DFT results

amorphous SiO2 with 2.1 OSiMe3 and 2.1 OH per nm², etch step (*O)3Si(OH) + HCl(g) → (*O)3SiCl + H2O(g) (HCl replacing OH), at the Si that starts bonded to O at 1.60, O at 1.61, O at 1.62 and O at 1.65 Å, whose 1.62 Å bond breaks, 1.45 nm² cell | r²SCAN+rVV10 (remark: this method missed its lab check on barriers; one patch of a glass that a learned potential made; one site of one small amorphous model) | activation barrier relative to the adsorbed reactants 1.29 eV | transition state energy E_TS referenced to the free reactants 0.97 eV | reverse activation barrier with respect to the adsorbed final state 0.60 eV | overall activation energy (maximum energy rise from any state to any later state, desorption included) 1.29 eV
dimer-reconstructed Si(100)-(2×1) surface with each dimer atom capped by one F, etch step (*Si)2(*SiF)GeF → the surface without it + GeF2(g) (GeF2 leaving, with its neighbour's F; Ge in place of the reacting Si atom), 1.18 nm² surface cell | rev-vdW-DF2//r²SCAN+rVV10 (remark: r2SCAN+rVV10 missed its lab check on barriers; for the first to leave a perfect terrace; the products lie above the transition state; the saddle covers only part of the step) | reaction barrier 1.76 eV
otherwise Cl-terminated Ge(001)-(2×1), reaction Ge2H6(g) → Ge2H5* + H* (dissociative adsorption) at the two atoms of one dimer (bare Ge and bare Ge), 2.56 nm² surface cell | RPBE//r²SCAN+rVV10 (remark: r2SCAN+rVV10 missed its lab check on barriers) | activation barrier relative to the adsorbed state 0.65 eV | relative energy of the transition state (zero = separated reactants) 0.53 eV | energy barrier of the reverse step 1.41 eV
a-Si2N2O (1.7 NH2 nm⁻², 3.4 OH nm⁻², 3.4 NH nm⁻²), etch step (*NH)(*O)Si(OH)2 + H2O(g) + H2O(g) → (*O)Si(OH)3 + *NH2 + H2O(g) (H2O breaking the Si-N back bond, with a second H2O as the proton's relay; once the site has reacted with 1 H2O), initial d(Si-O) = 1.62, 1.63, 1.66 Å and d(Si-N) = 1.71 Å at the reacting Si, 1.71 Å bond broken, cell area 1.18 nm² | RPBE//r²SCAN+rVV10 (remark: r2SCAN+rVV10 missed its lab check on barriers; a higher saddle may lie on the way; its edge-sharing tetrahedra may be unusually reactive; one patch of a glass that a learned potential made; one site of one small amorphous model; the surface is metastable, as it has a lower form) | activation barrier relative to the adsorbed reactants 2.22 eV | transition state energy E_TS referenced to the free reactants 1.51 eV | reverse activation barrier with respect to the adsorbed final state 0.46 eV | overall activation energy (maximum energy rise from any state to any later state, desorption included) 2.22 eV
amorphous GeO2, reaction Ge-O + NH3 → Ge-NH2 + H-O of one molecule with one Ge-O bond, at one 1.76 Å bond picked as typical, with the attacked Ge bonded to O at 1.74, O at 1.75, O at 1.76 and O at 1.77 Å, and the leaving O to 2 Ge at an angle of 126° to the bond | r²SCAN on r²SCAN+rVV10 geometries (remark: barely checked against measurements; a learned potential made the glass; other bonds change too; probably about 0.2 eV too low, to judge by coupled cluster on molecules; the highest of 2 saddles; includes the molecule's move from another atom, where it may react more easily; the attacked bond doesn't fully break; a higher saddle may lie on the way) | reaction barrier measured from the molecule's most stable state beside the bond 1.80 eV
clean InAs(111)B-2×2, reaction AsH3(g) → AsH2* + H* (dissociative adsorption) at two atoms of one trimer (bare As and bare As), 1.92 nm² cell | r²SCAN+rVV10 (remark: this method missed its lab check on barriers) | activation barrier relative to the adsorbed state 1.89 eV | relative energy of the transition state (zero = separated reactants) 1.61 eV | effective energy barrier (largest climb from any state to any later state on the path) 1.89 eV
amorphous-phase LaAlO3, reaction Al-O + H2O → Al-OH + H-O of one molecule with one Al-O bond, attack at Al with 4 O nearest neighbors, breaking a typical 1.78 Å bond to O, which has 2 Al and 1 La neighbors and bond angles of 114° and 122° with that bond | rev-vdW-DF2 on r²SCAN+rVV10 geometries (remark: barely checked against measurements; a learned potential made the glass; other bonds change too; probably about 0.2 eV too low, to judge by coupled cluster on molecules; the search is unsure in glasses with a metal; includes the molecule's move from another atom, where it may react more easily) | reaction barrier measured from the molecule's most stable state beside the bond 1.50 eV
amorphous-phase GeSe, reaction Ge-Ge + H2O → Ge-OH + H-Ge of one molecule with one Ge-Ge bond, at the bond site of the lowest-energy saddle point identified | PBE0-D3(BJ) on r²SCAN+rVV10 geometries (remark: barely checked against measurements; a learned potential made the glass; probably about 0.2 eV too low, to judge by coupled cluster on molecules) | reaction barrier measured from the molecule's most stable state beside the bond 0.48 eV